First-principles data

Q: What does r²SCAN give for a Se_O center in HZO in P1̄, triclinic (an ordered alloy, on the 2i site with 1 Hf + 2 Zr + 1 O neighbours at a mean 2.20 Å)?
A: The d_min(Se–O), q = +6 is 1.74 angstrom, the off-center distance of the Se dopant, charge state +6 is 1.84 angstrom, the d_min(Se–O), q = +4 is 1.81 angstrom, the off-center distance of the Se dopant, charge state +4 is 1.85 angstrom, the d_min(Se–O), q = +2 is 1.99 angstrom and the off-center distance of the Se dopant, charge state +2 is 1.44 angstrom.